DFT results

With r2SCAN, we obtain for Y2NiZn7 (space group P-4m2) an elastic constant (C11) of 94.8 GPa, an elastic constant (C12) of 83.4 GPa, an elastic constant (C13) of 88.5 GPa, an elastic constant (C33) of 107 GPa, an elastic constant (C44) of 36.0 GPa and an elastic constant (C66) of 41.2 GPa.

With r2SCAN+rVV10, we obtain for ErSCl (space group Pmmn) an elastic constant (C11) of 96.6 GPa, an elastic constant (C12) of 24.6 GPa, an elastic constant (C13) of 13.8 GPa, an elastic constant (C22) of 138 GPa, an elastic constant (C23) of 9.3 GPa and an elastic constant (C33) of 28.1 GPa.

With r2SCAN, we obtain for PdSi2P3 (space group Imm2) an elastic constant (C44) of 76.5 GPa, an elastic constant (C55) of 67.1 GPa and an elastic constant (C66) of 31.8 GPa.

Calculations on Ba3Hf2VO9 (space group C2/m) with r2SCAN+U yield an elastic constant (C44) of 107 GPa, an elastic constant (C55) of 112 GPa, an elastic constant (C66) of 105 GPa, an elastic constant (C15) of 12.7 GPa, an elastic constant (C25) of 2.1 GPa and an elastic constant (C35) of 6.5 GPa.